Simulation summary

compound; case; theory; remark; Arrhenius E_des for intact molecular desorption at 250 °C [eV]; log10 of the attempt frequency for molecular desorption in s⁻¹ at 250 °C; log10 of the molecular desorption rate constant in s⁻¹ at 150 °C; log10 of the molecular desorption rate constant in s⁻¹ at 250 °C
bare (111) face of copper; "bis(ethylcyclopentadienyl)ruthenium adsorbed on a full inhibitor layer of acetylacetone (enol) (bound by Hacac → C5H7O2* + ½ H2; 2.7 per nm²), 1.48 nm² periodic slab model"; transition-state theory on r2SCAN+rVV10; "not checked against measurements; with estimated vibrations"; 0.60; 18.2; 11.1; 12.5